Calculated properties

Calculations on adsorbed CH2OH on chd-precovered (1.9 nm⁻²) Ru(0001) (1.59 nm² cell, chd: 1,3-cyclohexadiene) with RPBE//rev-vdW-DF2 (remark: the same calculation in rev-vdW-DF2 missed its lab check on clean surfaces; the clean surface's cell may differ in width) yield a change in adsorption energy from the clean surface (positive if weaker) of 0.24 eV.
With RPBE//rev-vdW-DF2, we obtain for the SiH3SiH2SiH2/CoSi(100) adsorption system (Co/Si-terminated, 3.4 CO/nm² preadsorbed) (1.17 nm² cell) (remark: the same calculation in rev-vdW-DF2 missed its lab check on clean surfaces; an adsorbate has partly split; an adsorbed state may be short-lived) a change in adsorption energy from the clean surface (positive if weaker) of 0.79 eV.
With rev-vdW-DF2, we obtain for Ir(CH2CHCH2)3 adsorbed on Ir(111) precovered with 7.4 O per nm² (1.61 nm² cell) (remark: this method missed its lab check on clean surfaces; it binds differently on the clean surface) a change in adsorption energy from the clean surface (positive if weaker) of 0.06 eV.
Calculations on (CH3)2NNH2 adsorbed on Rh(111) precovered with 1.9 acac per nm² (1.57 nm² cell, acac: acetylacetonate) with rev-vdW-DF2 (remark: this method missed its lab check on clean surfaces; the clean surface's cell may differ in width) yield a change in adsorption energy from the clean surface (positive if weaker) of -0.07 eV.
With r2SCAN+rVV10//rev-vdW-DF2, we obtain for Ni(CH2CHCH2)Cp adsorbed on Ni-terminated δ-Ni2Si(100) (axes b < a < c) precovered with 4.8 I per nm² (1.05 nm² cell) (remark: the same calculation in rev-vdW-DF2 missed its lab check on clean surfaces; it binds differently on the clean surface) a change in adsorption energy from the clean surface (positive if weaker) of 2.58 eV.
With rev-vdW-DF2, we obtain for SiHI2 adsorbed on Si-terminated MnP-type RhSi(011) (axes b < a < c) precovered with 8.8 Cl per nm² (1.58 nm² cell) (remark: this method missed its lab check on clean surfaces; an adsorbed state may be short-lived) a change in adsorption energy from the clean surface (positive if weaker) of 0.61 eV.
Calculations on ScCp3 adsorbed on Al/Sc-terminated Al3Sc(111) precovered with 10.3 Sc per nm² (2.03 nm² cell) with rev-vdW-DF2 (remark: this method missed its lab check on clean surfaces; an adsorbed state may be short-lived; it may split as it lands; it binds differently on the clean surface) yield a change in adsorption energy from the clean surface (positive if weaker) of -2.58 eV.
With r2SCAN+rVV10//rev-vdW-DF2, we obtain for adsorbed NbI5 on Si-terminated NbSi2(10-12) carrying 5.2 pre-adsorbed I per nm² (1.53 nm² cell) (remark: the same calculation in rev-vdW-DF2 missed its lab check on clean surfaces; it may split as it lands; an adsorbed state may be short-lived; it binds differently on the clean surface) a change in adsorption energy from the clean surface (positive if weaker) of 2.37 eV.